First-principles data

W-Mo compound W5Mo2 [Fmmm], (100) surface plane, film thickness 7.9 Å
functional: MACE-MPA-0 (machine-learned potential)
surface formation energy: 3.81 J/m²

Na3Bi [Fm-3m], (110) surface, 10.8 Å film
functional: r2SCAN
surface formation energy: 0.37 J/m²

covellite copper monosulfide(0001) surface [P63/mmc], film thickness 22.0 Å
functional: r2SCAN
remark: doubtful: it includes the strain energy of another functional's geometry
surface formation energy: 0.69 J/m²

vanadium dioxide(R), (100) surface plane, film thickness 11.4 Å
functional: PBEsol
remark: doubtful
surface formation energy: 0.68 J/m²

hexagonal close-packed nickel(10-10) surface, film thickness 6.5 Å
functional: SevenNet-l3i5 (machine-learned potential)
surface formation energy: 2.12 J/m²
expt.: Ni (Fm-3m): mean surface energy 2.28 J/m² (crystal-vapor)

In2PSb(11-20) surface [R-3m], film thickness 6.0 Å
functional: PBE+D4
remark: doubtful: it includes the strain energy of another functional's geometry
surface formation energy: 0.77 J/m²

Ti2CN [P4/mmm], (110) surface, 8.5 Å film
functional: PET-OMat-S (machine-learned potential)
surface formation energy: 1.27 J/m²

Ti-Ta compound TiTa2 [P-3m1], (0001) surface plane, film thickness 14.1 Å
functional: SevenNet-0 (machine-learned potential)
surface formation energy: 2.65 J/m²

Zn3SSe2(100) surface [Cmc21], film thickness 11.7 Å
functional: PET-OMAD-S+D3(BJ) (machine-learned potential)
surface formation energy: 0.64 J/m²

wurtzite zinc(II) selenide(10-10) surface [P63mc], film thickness 14.0 Å
functional: Stillinger-Weber (force field)
surface formation energy: 0.82 J/m²
expt.: ZnSe (F-43m): surface energy 0.6 J/m² ((110) face, fracture energy, fracture experiments)

Cd5Se3Te2(100) surface [Imm2], film thickness 4.5 Å
functional: PBE
surface formation energy: 0.19 J/m²

zirconium silicon telluride(100) surface [P4/nmm], film thickness 7.4 Å
functional: PBEsol
surface formation energy: 1.58 J/m²